Within ensemble Monte Carlo (on r²SCAN's valleys corrected by HSE06), tetragonal ordered Mg₀.₅Zn₀.₅S in P-4m2 is found to have an electron velocity roll-off from the peak field Ep to 2E_p of 25 %, a maximum of the electron velocity–field curve of 1.83 10⁷ cm/s, an electric field to reach 90% of the maximum electron drift velocity of 89 kV/cm, an electron drift mobility in the field direction from Monte Carlo simulation of 350 cm²/Vs, a field E_peak of maximum electron drift velocity of 120 kV/cm and an average energy per electron in an electric field of 100 kV/cm of 0.200 eV.
SbSiTe3 in R-3 was studied in r²SCAN+D3, where its calculated density equals 5.46 g cm⁻³ and its energy above the convex hull of competing phases equals -25 meV per atom.
Within DFT-r2SCAN, tetragonal Cu₂BeGeS₄ in I-42m is found to have a lattice thermal conductivity along the most conductive direction at 300 K (BTE, r2SCAN) of 9.55 W/mK.
trigonal Mg₄V₂O₉ in P-3c1 was studied in DFT-r2SCAN, where its net magnetization equals 0.00 μB/atom.
hexagonal ZrMn₆Ga₂Sn₄ in P6/mmm was studied in r²SCAN+DMFT at 600 K with a fixed double counting, where its change in resistivity ρ on lowering the assumed scattering rate from Γ to Γ/10 equals 0.00 %, its thermoelectric power factor S²σ of the paramagnetic phase at 600 K from DMFT equals 0.0 μW/(cm K²) and its electronic thermal conductivity κe in the paramagnetic state at 600 K from DMFT equals 7.0 W/mK.
Within DFT-r2SCAN, orthorhombic Mg₂Ni₂Sn in Immm is found to have a formation energy from the elements of -0.18 eV atom⁻¹.
Sc3Al5O12 in Ia-3d was studied in DFT-r2SCAN, where its clamped-ion dielectric permittivity ε(∞) equals 3.70, its min ω_opt(Γ) equals 134 cm⁻¹ and its highest Γ-point phonon frequency including LO–TO splitting equals 926 cm⁻¹.
The (01-12) surface of BiIn3Te2 in P-3m1 was studied in r²SCAN+rVV10, where its γ_surf equals 0.39 J m⁻².
cubic ordered Mg₀.₅Cd₀.₅Ag in Fm-3m was studied in anisotropic Eliashberg theory in r²SCAN, where its Tc (anisotropic Eliashberg, r2SCAN, any SOC correction included) equals 0.0 K.
Within r²SCAN+D4, Sc2GeCl2 in R-3m is found to have an average volume per atom of 22.6 Å³ per atom.
rhombohedral Nb₆Cu₇ in R-3m was studied in DFT-r2SCAN, where its net magnetization equals 0.17 μB/atom.
Within DFT-r2SCAN, monoclinic CaPr₂Cu₄P₄ in C2/m is found to have a formation energy from the elements of -0.86 eV atom⁻¹.
rhombohedral Sr₃ZnO₄ in R-3c was studied in DFT-r2SCAN, where its calculated minimum direct energy gap equals 2.68 eV.
Within DFT-r2SCAN, the (301) surface of Nb2NiSi2 in P4/mbm (no spin) is found to have a γ_surf of 2.12 J m⁻².
double perovskite Sr₂CuTeO₆ was studied in r²SCAN+U, where its MFP above which phonons contribute half of κL at 300 K from the Boltzmann transport equation with r²SCAN+U equals 11.7 nm, its Γ_4ph/Γ_total of heat-carrying phonons at 300 K (r2SCAN+U, BTE) equals 14.1 % and its r2SCAN+U lattice thermal conductivity at 300 K for a grain size of 50 nm, normalized to the bulk value equals 74.4 %.
rhombohedral LaAg₃S₃ in R-3 was studied in harmonic phonons in HSE06 (as a correction to r²SCAN's), where its average phonon frequency (HSE06) equals 135 cm⁻¹, its harmonic ZPVE at the HSE06 level equals 25.2 meV per atom, its lowest phonon frequency at cell-doubling wavevectors (HSE06, negative if imaginary) equals 33 cm⁻¹, its phonon ω_max (HSE06) equals 295 cm⁻¹ and its HSE06 mean force constant of Ag equals 35.7 N/m.
Within r²SCANh, monoclinic ZrSi₂O₆ in C2/c is found to have a calculated minimum direct energy gap of 5.67 eV, a calculated density of 3.40 g cm⁻³ and an energy above the convex hull of competing phases of 85 meV per atom.
Within DFT-PBEsol, LiSr3Tl in Cmcm is found to have a formation energy from the elements of -0.21 eV atom⁻¹.
Within DFT-r2SCAN, cubic Mg₆SiO₈ in Fm-3m is found to have a lattice thermal conductivity along the most conductive direction at 300 K (BTE, r2SCAN) of 16.98 W/mK and a fraction of bulk lattice thermal conductivity retained at a grain size of 50 nm at 300 K (r2SCAN) of 53.6 %.
cubic RhSbSe in P2₁3 was studied in DFT-HSE06, where its Nv*K* (electrons, HSE06) equals 2.3, its smallest principal electron effective mass (HSE06) equals 1.81 m0, its effective mass m* of electrons along the axis of largest mass from the HSE06 hybrid functional equals 1.81 m0, its minimum vertical separation between the two lowest conduction bands near the CBM (HSE06) equals 0.00 eV, its assured electron Fermi-surface complexity factor Nv*K* at the HSE06 level equals 2.2 and its assured conduction-band density of states effective mass at the HSE06 level equals 3.12 m0.
orthorhombic Fe₂CoSn₃ in Cmmm was studied in DFT-r2SCAN, where its spectral width of the hyperbolic region equals 0.00 eV, its chroma equals 3, its color coordinate L* equals 77.1, its a* equals 1, its b* color value (+ yellow, − blue) equals 3 and its lowest of the three principal plasma energies equals 4.78 eV.
monoclinic Ag₂HgSnTeS₃ in Cm was studied in DFT-r2SCAN, where its calculated density equals 5.91 g cm⁻³ and its E_coh per atom equals 2.84 eV atom⁻¹.
The (111) surface of WSi in P213 was studied in DFT-r2SCAN, where its γ_surf equals 2.50 J m⁻².
Within Meep, on r²SCAN with the gap of HSE06, La2Ti2O7 in C2/m is found to have an efficiency of one zone of a flat lens at a wavelength of 365 nm of 54.4 %.